First-principles data

## Fe₃Co₂Ni₃ in Pm
DFT-PBEsol results
volume: 10.7 Å³/atom

## CrMoO₆ in P2₁/m
DFT-PBE results
remark: doubtful: it includes the strain energy of another functional's geometry
formation energy: -1.66 eV/atom

## HfNi₂Si₂(100) slab in I4/mmm, slab thickness = 7.5 Å
DFT-PBE results
work function: 4.67 eV

## L11 NiCu(10-10) slab in R-3m, slab thickness = 3.6 Å
DFT-PBEsol results
work function: 4.91 eV

## Pb5SSe2Te2 in R3m, (11-20) surface, 8.8 Å film
DFT-PBEsol results
calculated smallest direct gap: 1.009 eV

## ordered PtGe₀.₅Si₀.₅(010) slab in P2₁/m, slab thickness = 5.5 Å
DFT-PBEsol results
work function: 4.84 eV

## BiSb₃Se₃Te₃ in Cm
SevenNet-l3i5+D3(BJ) (machine-learned potential) results
volume: 29.6 Å³/atom

## LiYHfZr in P3m1
DFT-PBE results
formation energy: 0.17 eV/atom

## HfTiSSe₃ in P3m1, V_S⁰, 24-atom supercell, referenced to the pure elements
optB88-vdW results
remark: doubtful: it includes the strain energy of another functional's geometry
formation energy: 4.28 eV

## In2Ga3As5 in R3m, (11-20) surface, 8.2 Å film
DFT-PBEsol results
electron affinity: 3.97 eV

## Ru₂HgSi in P4/mmm
PET-OMat-S (machine-learned potential) results
volume: 15.1 Å³/atom

## kyanite (Al2SiO5) in P-1, neutral Si vacancy (site 1 of 2), 32-atom cell
PBE+D3 results
calculated widest gap near the Fermi level: 4.456 eV
calculated gap between filled and empty levels: 0.313 eV
experiment: undoped Al2SiO5 (kyanite, P-1): band gap = 9.4 eV (300 K, normal-incidence specular reflectance)